First-principles data

According to DFT-LDA, Ti8Ir2AgAu (I4/mmm) (remark: doubtful: it includes the strain energy of another functional's geometry) has an energy of mixing from Ti4IrAu and Ti4IrAg in the P4/mmm structure of -3.070 meV/atom.